Computed values

r2SCAN+rVV10 predicts that GdKO₂ (space group No. 166) has a bulk modulus of 88 GPa. r²SCAN predicts that AgClIr₂P₂ (space group No. 129) has a bulk modulus of 56 GPa.